At the PET-OMat-S (machine-learned potential) level, the (10-10) face of KSrSb (space group P63/mmc) (5.0 Å thick) shows a surface energy of 0.72 J/m².
According to LDA, the (10-10) face of PtPd2Te6 (space group R-3) (8.1 Å thick) (remark: doubtful: it includes the strain energy of another functional's geometry) has a surface energy of 0.96 J/m².
According to PET-OMAD-S (machine-learned potential), the (010) face of InGaS2 (space group P21/m) (9.2 Å thick) has a surface energy of 0.30 J/m².
According to r²SCAN, the (010) surface of Sr4Ca3Au2 (space group C2/m) (8.3 Å film) has a surface energy of 0.47 J/m².